Calculated properties

We ran r2SCAN on Ca3MgSi2O8 (P21/c) and found that its E_f is -3.25 eV atom⁻¹. In experiments on it, the formation enthalpy is -4536.2 kJ/mol (merwinite, 298.15 K).
We ran r2SCAN on KCdAsF6 (P312) and found that its E_f is -2.39 eV atom⁻¹.
We ran r2SCAN+U on NpPdNiO6 (P-31c) and found that its E_f is -1.79 eV atom⁻¹.
When NiFeZr (Imma) is calculated with r2SCAN, the E_f is -0.24 eV atom⁻¹.
When Zr3YF15 (C2/c) is calculated with r2SCAN, the E_f is -4.14 eV atom⁻¹.
When hcp Pt is calculated with r2SCAN, the E_f is 0.06 eV atom⁻¹.
We ran r2SCAN on Y2Sn (Pnma) and found that its E_f is -0.70 eV atom⁻¹.
We ran r2SCAN on AlIr2TaSr (I-4m2) and found that its E_f is -0.67 eV atom⁻¹.
When VTaSi (Pnma) is calculated with r2SCAN, the E_f is -0.68 eV atom⁻¹.
We ran r2SCAN on Rh2Ca2B (C2/c) and found that its E_f is -0.49 eV atom⁻¹.
When Au3IrSr6 (P2_1/c) is calculated with r2SCAN, the E_f is -0.53 eV atom⁻¹.
When IrMg2 (Cmcm) is calculated with r2SCAN, the E_f is -0.35 eV atom⁻¹.
When Li2Ti2Ir2GaSi (P-4m2) is calculated with r2SCAN, the E_f is -0.81 eV atom⁻¹.
We ran r2SCAN on TlSH (Cmcm) and found that its E_f is -0.29 eV atom⁻¹.
We ran r2SCAN on HfMnKS3 (Cmcm) and found that its E_f is -1.51 eV atom⁻¹.
We ran r2SCAN on Zr2Rh3In (P-3m1) and found that its E_f is -0.81 eV atom⁻¹.
When Pd3MgCa2 (R-3m) is calculated with r2SCAN, the E_f is -0.69 eV atom⁻¹.
When NiLi6H8 (Fm-3m) is calculated with r2SCAN, the E_f is -0.39 eV atom⁻¹.
When Tl2Sr(TeO3)2 (C2/m) is calculated with r2SCAN+rVV10, the E_f is -1.47 eV atom⁻¹.
We ran r2SCAN on Co7Ho2B3 (P6/mmm) and found that its E_f is -0.35 eV atom⁻¹.
When Cr3Fr2Se6 (C2/m) is calculated with r2SCAN+rVV10, the E_f is -0.98 eV atom⁻¹.
When GaCo2Ge (P4/mmm) is calculated with r2SCAN, the E_f is -0.06 eV atom⁻¹.
When Ir3Te4Se2 (C2/m) is calculated with r2SCAN, the E_f is -0.33 eV atom⁻¹.
We ran r2SCAN on MnBiPbO6 (P-31c) and found that its E_f is -1.27 eV atom⁻¹.
We ran r2SCAN+rVV10 on C14H10CuN6O4 (Cc) and found that its E_f is -0.17 eV atom⁻¹.
We ran r2SCAN on Pd3Co (I4/mmm) and found that its E_f is 0.01 eV atom⁻¹.
We ran r2SCAN+rVV10 on C13H20O3 (P-1) and found that its E_f is -0.28 eV atom⁻¹.
We ran r2SCAN on Sn5CoLa (P4/mmm) and found that its E_f is -0.24 eV atom⁻¹.
We ran r2SCAN on NpTl3Li2F9 (P-3m1) and found that its E_f is -2.90 eV atom⁻¹.
When Sn4Fe2Y3 (P-1) is calculated with r2SCAN, the E_f is -0.51 eV atom⁻¹.
We ran r2SCAN on AgHfSc2N (P4/mmm) and found that its E_f is -0.92 eV atom⁻¹.
We ran r2SCAN on SnHfCaSrO6 (F-43m) and found that its E_f is -2.98 eV atom⁻¹.